Computed values

Task: estimate the r2SCAN+rVV10 with independent particles and HSE06's gap result for Tl2InBr3 in Cmcm, no. 63 (gap: HSE06, wavelength: 490, thickness: 500).
Answer: spread of the onset of absorption between polarisations 0.28 eV, absorption coefficient at 490 nm 2.40 per μm, limiting solar efficiency of a film 500 nm thick 14.5 % and electronic permittivity by independent particles 5.95

Q: What does DFT (r2SCAN) give for La3Sb2Te4 in Pmmn?
A: The volume is 32 Å³/atom.

Q: What does DFT (PBE) give for YRh8 in I4/mmm?
A: The density is 11.03 g/cm³, the energy above competing phases is 130 meV/atom, the cohesive energy is 5.67 eV/atom and the states at Fermi level is 1.80 per eV per atom.

Q: What does DFT (r2SCAN) give for Y3Pt2Ga9 in Immm, no. 71?
A: The density is 8.33 g/cm³, the cohesive energy is 4.28 eV/atom and the states at Fermi level is 0.28 per eV per atom.